Computed values

* bare θ-TaN(0001), ending in Ta, C atom (in C5HF6O2; bonded to H and 2 C, and to 2 Ta of the surface) of reacted hexafluoroacetylacetone (enol) (split into C5HF6O2 (on Ta) and H (on Ta)), coverage 1.12 per nm²: RPBE ΔSCF on r2SCAN+rVV10 geometries (remark: its lab check passed, but had no case like this; the surface is metastable, as it has a lower form; other products may be lower) C 1s core-level binding energy relative to EF (calibrated against one experimental peak) 284.70 eV
* reaction RhCp(CO)2* → Rh(cyclo[CCHCHCHCH])(CO)2* + H* on Rh(211) precovered with 7.9 O per nm², slab cell with a surface area of 1.78 nm²: harmonic transition-state theory on r2SCAN+rVV10//rev-vdW-DF2 (remark: the same calculation in rev-vdW-DF2 missed its lab check on clean surfaces' barriers; the layer rearranges into a higher form than its reference, and a lower one may exist; an adsorbate's ring lies on the surface, and has nearly left its metal; the slab's lower magnetic state isn't used; may be too fast, as any rise to the separated fragments isn't counted) 200 °C forward rate constant, log10(k/s⁻¹) 4.3, 300 °C forward rate constant, log10(k/s⁻¹) 5.9, 400 °C forward rate constant, log10(k/s⁻¹) 7.0
* reaction ScCp2Cl* → Sc(cyclo[CCHCHCHCH])CpCl* + H* on Al/Sc-terminated Al3Sc(111) precovered with 15.3 Al per nm², slab cell with a surface area of 2.03 nm²: optB88-vdW//rev-vdW-DF2 (remark: the same calculation in rev-vdW-DF2 missed its lab check on clean surfaces' barriers; the surface itself rearranges; it binds differently on the clean surface) TS energy shift, covered minus clean surface, gas-referenced 0.46 eV
* loss of the cyclic CCHCHCHCH ligand from adsorbed Pt(cyclo-CCHCHCHCH) to the Pt(111) surface, leaving Pt*: harmonic transition-state theory on r2SCAN+rVV10//rev-vdW-DF2 (remark: the same calculation in rev-vdW-DF2 missed its lab check on barriers; the saddle has no imaginary mode on a rigid slab) log10 of the reverse rate coefficient in s⁻¹ per surface site at 300 °C, for unit coverages of the reacting species 9.4
* amorphous In-Zn-O with In:Zn = 1:2, O atom (bonded to 3 In and 1 Zn; 3.78 Å from the defect) at an O vacancy (charge +2; the missing O was bonded to 2 In and 2 Zn; nearest metals Zn at 2.1 Å, Zn at 2.3 Å, In at 2.4 Å, In at 2.4 Å and Zn at 2.8 Å): LAK on r2SCAN geometries (remark: such values missed their lab check; a learned potential made the glass; includes a lasting rearrangement of the glass; the sign means little, as η is near 1) ¹⁷O quadrupolar coupling constant C_Q -2.55 MHz
* rutile tin(IV) oxide [P4_2/mnm], nearest-neighbor Ta(Sn)–Zn(Sn) pair, charge 0, spin 1/2, about Cs symmetry, nucleus: O with 2 Sn at 2.14 to 2.17 Å and 1 Zn at 2.27 Å, with the most spin: HSE06 hybrid DFT ¹⁷O principal hyperfine coupling constant (smallest in magnitude) 81.2 MHz, intermediate-magnitude principal value of the ¹⁷O hyperfine tensor 83.4 MHz, ¹⁷O HFC principal value Aii (greatest in magnitude) -318 MHz, core-polarization contribution to the ¹⁷O isotropic hyperfine coupling constant 115 MHz
* pentatitanium trisilicide (Ti5Si3) [P6_3/mcm], S(i) diffusion, along the slowest direction, in the (001) plane: r2SCAN + harmonic transition-state theory (remark: not checked against measurements; a lower path may have been missed) log10 of the diffusion coefficient in m²/s at 100 °C -89.3, log10 of the diffusion coefficient in m²/s at 400 °C -51.6, log10 of the diffusion coefficient in m²/s at 800 °C -34.1, diffusion Ea (local Arrhenius slope, 400 °C) 6.26 eV, base-10 logarithm of the Arrhenius prefactor for diffusion in m²/s at 400 °C -4.7
* melt-quenched amorphous InGaZnO4 (quench rate 3 K/ps), O atom (neighbours Ga at 1.77 Å (which has 3 O), Zn at 1.96 Å (4 O), In at 2.19 Å (5 O); 3.48 Å from the defect) at an O vacancy (charge +2; the missing O was bonded to 1 Ga and 2 Zn; nearest metals Zn at 2.2 Å, Ga at 2.7 Å, Zn at 2.8 Å, Zn at 3.0 Å and Ga at 3.5 Å): HSE06 on r2SCAN geometries (remark: such values missed their lab check; a learned potential made the glass; includes a lasting rearrangement of the glass) ¹⁷O quadrupolar coupling constant C_Q -4.41 MHz, asymmetry ηQ of the quadrupole coupling tensor 0.44
* a-Si3N4 (4.3 F nm⁻², 4.3 NH nm⁻²), etch step (*N)2(*NH)SiF + HF(g) + HF(g) → (*N)2SiF2···*NH2 + HF(g) (HF adding across the Si-N back bond (to *NH), with a second HF as the proton's relay), at the reacting Si, whose initial neighbours F, N, N and N sit at 1.59, 1.69, 1.80 and 1.84 Å, lateral cell area 1.16 nm²: RPBE//r2SCAN+rVV10 (remark: not checked against measurements; its edge-sharing tetrahedra may be unusually reactive; one patch of a glass that a learned potential made; one site of one small amorphous model; other bonds change too; the surface is metastable, as it has a lower form) energy of reaction for infinitely separated reactants and products -2.61 eV
* amorphous In-Ga-Zn-O (In:Ga:Zn = 3:2:1), O atom (neighbours Ga at 1.81 Å (which has 4 O), In at 2.07 Å (5 O), In at 2.13 Å (6 O); 3.73 Å from the defect) at an O vacancy (charge 0; the missing O was bonded to 2 In, 1 Ga and 1 Zn; nearest metals Ga at 1.5 Å, In at 2.1 Å, In at 2.6 Å, Zn at 2.9 Å and Zn at 3.0 Å): r2SCAN meta-GGA (remark: such values missed their lab check; a learned potential made the glass) ¹⁷O quadrupolar coupling constant C_Q 5.37 MHz, asymmetry ηQ of the quadrupole coupling tensor 0.42
* elementary step NH3* + O* → NH2* + OH* on Hf/N-terminated HfN(100): r2SCAN+rVV10//rev-vdW-DF2 (remark: not checked against measurements) reaction energy E_rxn, non-interacting separate adsorbates -0.71 eV
* α-quartz germanium(IV) oxide, nearest-neighbor Al(Ge)–Si(Ge) pair, charge +1, spin 1, about C1 symmetry, nucleus: Si with 4 O at 1.60 to 1.70 Å, part of the defect, 4.53 Å from the atom with the most spin: HSE06 hybrid DFT ∫(ρ↑ − ρ↓) dV over the atom's Voronoi cell -0.015 electrons, l = 0 projected spin population in the atom's PAW sphere -0.004 electrons, p contribution to the site's PAW-sphere spin magnetisation -0.010 electrons, d-orbital spin population in the atom's PAW sphere -0.004 electrons